DFT results

When Cu4In4Se5S3 (space group Imm2) is calculated with HSE, the calculated E_gap is 0.89 eV. We ran GGA-PBEsol on KLiTa2O6 (space group R3, rhombohedral) and found that its calculated E_gap is 2.82 eV.